{"compound": "O vacancy with added F near the amorphous ZrO₂/amorphous Al₂O₃ interface", "system": "0.9 Å into the amorphous Al2O3 from interface 1", "method": "HISS", "remark": "one site in one model; includes a wider rearrangement of the stack; not checked against measurements", "energy required to remove the F atom to a free neutral atom at fixed defect charge +1 [eV]": 7.29, "energy required to remove the F atom to a free neutral atom at fixed defect charge 0 [eV]": 6.20, "detachment energy of fluorine as a free atom when the Fermi level lies at the conduction band edge of amorphous ZrO₂ [eV]": 6.20}
{"compound": "N dangling bond (two Si back-bonds) carrying added F in the interface region of Si₃N₄ on polar GaN", "system": "1.8 Å into the amorphous Si3N4 from interface 2, the N face, (000-1), of GaN against Si3N4", "method": "HSE06", "remark": "one site in one model; the site was built around H, so may be tight; a lower structure may be missing; a nearby site is lower; a lower state of another sort isn't counted; not checked against measurements", "energy required to remove the F atom to a free neutral atom at fixed defect charge 0 [eV]": 2.20}
{"compound": "tin substituting for indium together with added fluorine near the amorphous HfO₂/amorphous In₂O₃ interface", "system": "0.3 Å into the amorphous In2O3 from interface 1", "method": "HSE06", "remark": "one site in one model; not checked against measurements", "energy required to remove the F atom to a free neutral atom at fixed defect charge +1 [eV]": 2.05}
{"compound": "V_O–F complex near the Si(001)/Si₄O₅N₂ interface", "system": "1.5 Å into the amorphous Si4O5N2 from interface 1", "method": "HSE06", "remark": "one site in one model; not checked against measurements", "E_bind (isolated F atom reference, EF = E_VBM(Si), > 0 if bound) [eV]": 4.83, "F binding energy with respect to the isolated atom, Fermi energy at the centre of the Si band gap (positive if binding is favourable) [eV]": 4.27}